{"compound": "SnSi2", "space_group": "Imm2, no. 44", "system": "(010) face, H-passivated thin film, t = 6.2 Å", "method": "WC", "remark": "doubtful: it includes the strain energy of another functional's geometry", "surface formation energy with respect to the bulk and H2 molecules [J m-2]": 0.228}
{"compound": "4H-germanium", "system": "(0001) face, H-passivated thin film, t = 19.7 Å", "method": "PET-MAD-S 1.6 (machine-learned potential)", "surface formation energy with respect to the bulk and H2 molecules [J m-2]": 0.343}
{"compound": "Si2GeSn", "space_group": "P3m1, no. 156", "system": "(11-20) face, H-passivated thin film, t = 8.1 Å", "method": "DFT (PBEsol)", "surface formation energy with respect to the bulk and H2 molecules [J m-2]": 0.205}
{"compound": "Ge3Sn", "space_group": "P3m1, no. 156", "system": "(11-20) face, H-passivated thin film, t = 8.3 Å", "method": "r2SCAN meta-GGA", "surface formation energy with respect to the bulk and H2 molecules [J m-2]": 0.314}